DFT results

With PBEsol, we obtain for a single Cu adatom on the Cu_0.75Pt_0.25 surface alloy on Cu(111) (alloyed in the top layer only) (remark: the same calculation in r2SCAN+rVV10 missed its lab check on metal adatoms; the added element's arrangement is assumed) an atomic adsorption energy with respect to the isolated atom (negative means binding) of -3.062 eV.
Calculations on an individual Au adatom on the (2×1) reconstruction of Si(100) with all dimer atoms singly H-terminated with PBEsol (remark: the same calculation in r2SCAN+rVV10 missed its lab check on metal adatoms) yield an atomic adsorption energy with respect to the isolated atom (negative means binding) of -2.321 eV.
With r2SCAN+rVV10, we obtain for a lone antimony adatom on monolayer MoS2 (remark: not checked against measurements) an atomic adsorption energy with respect to the isolated atom (negative means binding) of -0.278 eV.
Calculations on an isolated Cu adatom on 2 ML of pseudomorphic Ta on W(110) with r2SCAN+rVV10 (remark: this method missed its lab check on metal adatoms; the added element's arrangement is assumed) yield an atomic adsorption energy with respect to the isolated atom (negative means binding) of -4.118 eV.
With r2SCAN+rVV10, we obtain for an individual Mo adatom on a one-atom-thick Nb overlayer lattice-matched to its Mo(110) substrate (remark: this method missed its lab check on metal adatoms; the added element's arrangement is assumed) an atomic adsorption energy with respect to the isolated atom (negative means binding) of -3.869 eV.
With PBEsol, we obtain for an individual S atom on the (111) surface of Pt (remark: not checked against measurements) an atomic adsorption energy with respect to the isolated atom (negative means binding) of -5.635 eV.
With r2SCAN+rVV10, we obtain for W/W(1 ML)/Ta(110) with the overlayer pseudomorphic, single adatom (remark: this method missed its lab check on metal adatoms; the added element's arrangement is assumed) an atomic adsorption energy with respect to the isolated atom (negative means binding) of -6.920 eV.
With RPBE, we obtain for a single Co adatom on Ru(0001) with Ta in a quarter of its top layer (remark: the same calculation in r2SCAN+rVV10 missed its lab check on metal adatoms; the added element's arrangement is assumed) an atomic adsorption energy with respect to the isolated atom (negative means binding) of -3.839 eV.
Calculations on an isolated H adatom on the bare GaN(10-10) surface with rev-vdW-DF2 (remark: not checked against measurements) yield an atomic adsorption energy with respect to the isolated atom (negative means binding) of -3.016 eV.
Calculations on an individual Ir atom on the (0001) surface of Ti with RPBE (remark: the same calculation in r2SCAN+rVV10 missed its lab check on metal adatoms) yield an atomic adsorption energy with respect to the isolated atom (negative means binding) of -7.667 eV.
With PBEsol, we obtain for an individual Mn atom on the (111) surface of Ag (remark: the same calculation in r2SCAN+rVV10 missed its lab check on metal adatoms) an atomic adsorption energy with respect to the isolated atom (negative means binding) of -2.304 eV.
With r2SCAN+rVV10, we obtain for an individual Co adatom on a one-atom-thick Cu overlayer lattice-matched to its Co(0001) substrate (remark: this method missed its lab check on metal adatoms; the added element's arrangement is assumed) an atomic adsorption energy with respect to the isolated atom (negative means binding) of -3.273 eV.
With rev-vdW-DF2, we obtain for a single Au atom adsorbed on the pristine β-Si3N4(0001) surface (remark: the same calculation in r2SCAN+rVV10 missed its lab check on metal adatoms; the surface is metastable, as it has a lower form) an atomic adsorption energy with respect to the isolated atom (negative means binding) of -2.476 eV.
With RPBE, we obtain for a single Ir adatom on the Ir_0.75In_0.25 surface alloy on Ir(111) (alloyed in the top layer only) (remark: the same calculation in r2SCAN+rVV10 missed its lab check on metal adatoms; the added element's arrangement is assumed) an atomic adsorption energy with respect to the isolated atom (negative means binding) of -4.728 eV.
With r2SCAN+rVV10, we obtain for an individual Al atom on the (111) surface of Ni (remark: this method missed its lab check on metal adatoms) an atomic adsorption energy with respect to the isolated atom (negative means binding) of -4.153 eV.
Calculations on a single Mo adatom on monolayer 1T-HfS2 with HSE06+D3(BJ)//r2SCAN+rVV10 (remark: the same calculation in r2SCAN+rVV10 missed its lab check on metal adatoms) yield an atomic adsorption energy with respect to the isolated atom (negative means binding) of -3.305 eV.
Calculations on an individual Ag atom on the (111) surface of Al with RPBE (remark: the same calculation in r2SCAN+rVV10 missed its lab check on metal adatoms) yield an atomic adsorption energy with respect to the isolated atom (negative means binding) of -1.758 eV.
Calculations on a single Mn atom adsorbed on the bare (001) surface of W2N in the tetragonal β-Mo2N structure with r2SCAN+rVV10 (remark: this method missed its lab check on metal adatoms; the adatom is metastable, as it's lower once it enters or rearranges the surface; the slab's magnetism may be an artefact; the surface is metastable, as it has a lower form) yield an atomic adsorption energy with respect to the isolated atom (negative means binding) of -3.255 eV.
Calculations on an isolated Au adatom on O-terminated TiN(111) (a full O monolayer in place of the next N layer) with r2SCAN+rVV10 (remark: this method missed its lab check on metal adatoms; the adatom is metastable, as it's lower once it enters or rearranges the surface; an idealized termination) yield an atomic adsorption energy with respect to the isolated atom (negative means binding) of -0.601 eV.